With PBE0-D3(BJ)//ωB97X-D3(BJ), we obtain for the dissociation of TaOCl3 into TaOCl2 and Cl in the gas phase (remark: not checked against measurements) a bond dissociation energy at 0 K of 4.85 eV.
Calculations on the gas-phase dissociation GaMe2(OMe) → GaMe2 + OCH3 with r²SCAN-D4//ωB97X-D3(BJ) (remark: not checked against measurements) yield a bond dissociation energy at 0 K of 3.85 eV.
Calculations on the gas-phase dissociation Si(SiH3)3 → Si(SiH3)2 + SiH3 with ωB97M-V//ωB97X-D3(BJ) (remark: not checked against measurements) yield a bond dissociation energy at 0 K of 2.54 eV.
Calculations on the dissociation of GaH2(NiPr2) into GaH(NiPr2) and H in the gas phase with PBE0-D3(BJ)//ωB97X-D3(BJ) (remark: not checked against measurements) yield a bond dissociation energy at 0 K of 3.31 eV.
With PBE0-D3(BJ)//ωB97X-D3(BJ), we obtain for the gas-phase dissociation c-Si6H12 → H11Si6 (SMILES [SiH]1[SiH2][SiH2][SiH2][SiH2][SiH2]1) + H (parent molecule: cyclohexasilane) (remark: not checked against measurements) a bond dissociation energy at 0 K of 3.42 eV.
With B2GP-PLYP-D3(BJ)//ωB97X-D3(BJ), we obtain for cleavage of the Mo(O2CH)–O2CH bond in gas-phase Mo(O2CH)2 (remark: not checked against measurements) a bond dissociation energy at 0 K of 5.67 eV.
Calculations on the gas-phase dissociation MoO2F → MoOF + O with B2GP-PLYP-D3(BJ)//ωB97X-D3(BJ) (remark: not checked against measurements) yield a bond dissociation energy at 0 K of 6.47 eV.
Calculations on the gas-phase dissociation SnH3(NMe2) → SnH2(NMe2) + H with ωB97M-V//ωB97X-D3(BJ) (remark: not checked against measurements) yield a bond dissociation energy at 0 K of 3.00 eV.
With ωB97M-V//ωB97X-D3(BJ), we obtain for the dissociation of SF2Br into SFBr and F in the gas phase (remark: not checked against measurements) a bond dissociation energy at 0 K of 2.07 eV.
With PBE0-D3(BJ)//ωB97X-D3(BJ), we obtain for the gas-phase dissociation AlMe(acac) → Al(acac) + CH3 (acac: acetylacetonato) (remark: not checked against measurements) a bond dissociation energy at 0 K of 1.99 eV.
With ωB97M-V//ωB97X-D3(BJ), we obtain for the gas-phase dissociation TeH(SiMe3) → Te(SiMe3) + H (remark: not checked against measurements) a bond dissociation energy at 0 K of 2.71 eV.
With r²SCAN-D4//ωB97X-D3(BJ), we obtain for the gas-phase dissociation C6F12O → CF3CF2C(O)C(CF3)2 + F (parent molecule: perfluoro(2-methyl-3-pentanone)) (remark: not checked against measurements) a bond dissociation energy at 0 K of 4.21 eV.
Calculations on the gas-phase dissociation Mo(CO)5(CNMe) → Mo(CO)4(CNMe) + CO (CNMe: methyl isocyanide) with ωB97M-V//ωB97X-D3(BJ) (remark: not checked against measurements) yield a bond dissociation energy at 0 K of 1.57 eV.
Calculations on the dissociation of HfOCl2 into HfOCl and Cl in the gas phase with r²SCAN-D4//ωB97X-D3(BJ) (remark: not checked against measurements) yield a bond dissociation energy at 0 K of 4.96 eV.
Calculations on the gas-phase dissociation ScCl2(NEtMe) → ScCl(NEtMe) + Cl with PBE0-D3(BJ)//ωB97X-D3(BJ) (remark: not checked against measurements) yield a bond dissociation energy at 0 K of 5.26 eV.
Calculations on the gas-phase dissociation MoCpH2 → MoH2 + Cp with r²SCAN-D4//ωB97X-D3(BJ) (remark: not checked against measurements) yield a bond dissociation energy at 0 K of 3.23 eV.